Calculated properties

Al2Sr3Si2 (Immm), (010) face, 7.1 Å film
functional: GGA-PBEsol
electron work function: 3.31 eV

SnCo4Sc5 (P4/mmm), (110) face, 6.5 Å film
functional: GGA-PBEsol
electron work function: 3.94 eV

ZnCoY2 (P4/mmm), (110) face, 9.6 Å film
functional: GGA-PBEsol
electron work function: 3.36 eV

Zn4Rh2Y (P42/mnm), (100) face, 7.4 Å film
functional: GGA-PBEsol
electron work function: 4.08 eV